Simulation summary

Formula	Symmetry	Case	Theory	Remark	Highest-frequency Γ mode without LO–TO splitting [1/cm]
TiRuAl3	P3m1, no. 156	-	SevenNet-l3i5 (machine-learned potential)	without LO-TO splitting	392
BaPtPb	P213, no. 198	-	PET-MAD-S 1.6 (machine-learned potential)	without LO-TO splitting	148
La5Ag4Cd	P4/mmm	-	PET-OMAD-S (machine-learned potential)	without LO-TO splitting	106
FeCo10Ni	Pmm2, no. 25	-	PET-OMat-S (machine-learned potential)	without LO-TO splitting	284
Ba3Ni2O6	I4/mmm, no. 139	-	MACE-MPA-0 (machine-learned potential)	without LO-TO splitting	413
Ca6SSe3Te2	C2/m, no. 12	-	SevenNet-l3i5 (machine-learned potential)	without LO-TO splitting	238
C6H9FO4	P212121, no. 19	at 2 GPa	r2SCAN+D3(BJ)	without LO-TO splitting	3410
C16H8Br2As2O2	P21/c	-	rVV10	doubtful: the cells may differ in a second way, such as a distortion that only some of them made, so their differences needn't come from the stated change; without LO-TO splitting	3454
Na2TlBr3	Immm, no. 71	-	PBEsol	without LO-TO splitting	154
C4H3N3	Pc, no. 7	-	HSE06+D3(BJ)	without LO-TO splitting	3299
Hg2PoTe	P4/mmm, no. 123	+3% uniaxial strain along [110], other dimensions held	HSE12	without LO-TO splitting	100
GeC	P63/mmc, no. 194	-1.2% uniaxial strain along [0001]	r2SCAN+rVV10	without LO-TO splitting	868
ordered MgSn0.75Ge0.25Sb2	P1, no. 1	-	PET-MAD-S 1.6 (machine-learned potential)	without LO-TO splitting	266
LaFeNb2O7Br	P4/mmm, no. 123	-	PET-OMat-S (machine-learned potential)	without LO-TO splitting	983
MgCl2	-	nanosheet, +1% biaxial strain in its plane	WC	without LO-TO splitting	399
Ir12FeCo2	I4/m	-	PET-OMat-S (machine-learned potential)	without LO-TO splitting	226
La2OS2	P4/nmm, no. 129	-	vdW-DF-C09	without LO-TO splitting	477
Cd4OTe3	P3m1	-	SevenNet-0 (machine-learned potential)	without LO-TO splitting	413
Zr3HfO8	Pmm2	-	PBEsol	without LO-TO splitting	684
Ti3TaRu3Co	P4mm, no. 99	-	PBEsol	without LO-TO splitting	355
Y5SbBi4	I4/m	-	MACE-MPA-0 (machine-learned potential)	without LO-TO splitting	144
Ag2Mn2TiSe6	P-31m, no. 162	-	MACE-MPA-0 (machine-learned potential)	without LO-TO splitting	203
ordered Sn0.5Ge0.5Si2N4	Pm, no. 6	-	PET-MAD-S 1.6+D3(BJ) (machine-learned potential)	without LO-TO splitting	1080
ordered TiAuAl0.5Ga0.5	P-4m2, no. 115	-	PBEsol	without LO-TO splitting	313